DFT results

1. amorphous InGaZnO4, O atom (neighbours Zn at 1.90 Å (which has 4 O), Zn at 1.95 Å (3 O), Zn at 2.00 Å (4 O), Zn at 2.09 Å (5 O); 3.51 Å from the defect) at an O vacancy (charge +1; the missing O was bonded to 2 Ga and 1 Zn; nearest metals Ga at 2.3 Å, Zn at 2.7 Å, Ga at 3.2 Å, Ga at 3.3 Å and Zn at 3.5 Å): HSE06 on r2SCAN geometries (remark: not checked against measurements; a learned potential made the glass; this form is never the stable one in HSE06) Fermi contact coupling A$_{iso}$ of ¹⁷O -40.0 MHz, smallest-magnitude principal value of the ¹⁷O hyperfine tensor -28.0 MHz, ¹⁷O hyperfine tensor eigenvalue of second-largest magnitude -28.4 MHz, ¹⁷O hyperfine principal value (largest in magnitude) -63.6 MHz
2. atomic N adsorbed on Ir(111) precovered with 7.8 NH per nm², 1.03 nm² cell: rev-vdW-DF2 nearest surface Ir distance from adsorbate N 1.99 Å
3. amorphous In-Ga oxide (In:Ga = 1:1), In atom (bonded to 5 O; 3.42 Å from the defect) at an O vacancy (charge +2; the missing O was bonded to 1 In and 2 Ga; nearest metals Ga at 1.9 Å, In at 2.5 Å, Ga at 2.7 Å, In at 3.4 Å and Ga at 3.5 Å): DFT-r2SCAN (remark: not checked against measurements; a learned potential made the glass; includes a lasting rearrangement of the glass; without the cell's charged background, about 0.2 eV higher per unit of positive charge; with the core hole its sign may differ) In 1s BE shift (initial state only) vs. mean In BE of the defect-free film 0.44 eV, initial-state In 1s core-level binding energy shift relative to the same atom in the defect-free structure 0.01 eV
4. amorphous SiO$_2$ slab terminated by 4.1 F per nm², (cyclopentadienyl)tris(dimethylamido)hafnium adsorbed, slab cell with a surface area of 1.45 nm²: optB88-vdW//r2SCAN+rVV10 (remark: not checked against measurements; one patch of a glass that a learned potential made; the slab has a lower form) molecular E$_{ads}$, negative for exothermic adsorption -1.03 eV
5. amorphous Si$_3$N$_4$ with 4.3×10¹⁴ cm⁻² NH$_2$ and 4.3×10¹⁴ cm⁻² NH, reaction N-H* + butanal → N-(butanal·H)*, slab cell with a surface area of 1.16 nm²: r2SCAN+rVV10 (remark: this method missed its lab check on barriers; its edge-sharing tetrahedra may be unusually reactive; one patch of a glass that a learned potential made; the slab has a lower form) activation energy E$_a$ referenced to the adsorbed state 0.70 eV, energy of the transition state with respect to the separated reactants -0.01 eV
6. NiSi (Pnma), freestanding 0.5-nm-thick (010)-oriented thin film, number of atomic layers: 3, T: 300 K, transport axis: [100]: RPBE on rescaled r2SCAN geometries (remark: not checked against measurements) ballistic Landauer conductance per width 3.66 G₀/nm, area-normalized ballistic conductance 0.557 ×10¹⁵ S/m², area-normalized ballistic conductance relative to bulk 0.874, conductivity relative to bulk at the same constant relaxation time 0.495
7. SiBrCl adspecies on the Si termination of Mo$_3$Si(110): r2SCAN+rVV10//rev-vdW-DF2 (remark: the same calculation in rev-vdW-DF2 missed its lab check) formation energy relative to HCl(g), SiH$_4$(g), HBr(g) and H$_2$(g) -2.70 eV
8. isolated Ta atom on defective free-standing ML 1H-NbS$_2$ (one V_S, upper S sublayer): rev-vdW-DF2 (remark: the same calculation in r2SCAN+rVV10 missed its lab check) binding strength at the deepest site, measured from the isolated atom (positive if bound) 7.43 eV, penetration transition-state energy vs. free atom -5.71 eV, lowest-energy-site energy with respect to bulk tantalum 0.83 eV, energy relative to bulk Ta at the transition state for passing through 2.55 eV, energy change from an adatom on the pristine sheet to the most stable site 0.49 eV, ΔE$_{TS}$ for passing through the sheet (ref. adatom on pristine sheet) 2.21 eV
9. the gas-phase dissociative electron attachment e⁻ + ZrHF3 → ZrF3⁻ + H: PBE0-D3(BJ)//ωB97X-D3(BJ) (remark: not checked against measurements) thermodynamic threshold (T = 0 K) 2.11 eV
10. near-interface N dangling bond back-bonded to three Ga atoms in Al$_2$O$_3$/Al$_{0.25}$Ga$_{0.75}$N(0001), 1.0 Å into the Al0.25Ga0.75N from interface 2, the N face, (000-1), of Al0.25Ga0.75N against Al2O3, total charge 0, reaction: N• + H2 → N-H + H: DFT-r2SCAN (remark: one path at one site in one model; the start was held apart, and is no minimum; not checked against measurements) formation energy of the initial state from the neutral dangling bond and gas-phase H$_2$ 0.51 eV
11. gas-phase dissociative electron attachment e⁻ + SbMe2(NCO) → SbMe(NCO) + CH3⁻: CCSD(T)//ωB97X-D3(BJ) (remark: not checked against measurements) thermodynamic threshold (T = 0 K) 2.47 eV
12. gaseous tetraethoxygermane (Ge(OEt)4), Ge atom (bonded to 4 O), free molecule: RPBE ΔSCF on r2SCAN+rVV10 geometries (remark: a 3p hole stands in for the 3d one) Ge 3d5/2 photoelectron peak position on a vacuum-referenced binding-energy scale calibrated with one experimental line 36.96 eV, Ge 3d5/2 CLS relative to Ge coordinated to 4 H in an isolated GeH$_4$ molecule 0.11 eV